crystal & space group & theory & result \\
\hline
orthorhombic Ca2AlCrO5 & Ima2 & r2SCAN+U & VB1–VB2 splitting in the spin channel of the VBM 0.43 eV \\
FeH2C8O8F12 & P-1 & r2SCAN+U+rVV10 & VB1–VB2 splitting in the spin channel of the VBM 0.04 eV; energy distance to the opposite-spin VBM 1.39 eV \\
In2CrZr2S6 & C2/m & r2SCAN meta-GGA & VB1–VB2 splitting in the spin channel of the VBM 0.53 eV \\
monoclinic PbCo(SO4)2 & C2/m & r2SCAN+U & VB1–VB2 splitting in the spin channel of the VBM 0.36 eV \\
orthorhombic CsCuPuSe3 & Cmcm & r2SCAN+rVV10 & VB1–VB2 splitting in the spin channel of the VBM 0.15 eV \\
monoclinic Cs2CrP3O10 & P2_1/c & r2SCAN+U & VB1–VB2 splitting in the spin channel of the VBM 0.04 eV \\
K2MoBr6 & I4/m & r2SCAN+U+rVV10 & VB1–VB2 splitting in the spin channel of the VBM 0.05 eV \\
Rb3Y3NbS8 & R-3m & r2SCAN+rVV10 & VB1–VB2 splitting in the spin channel of the VBM 1.44 eV \\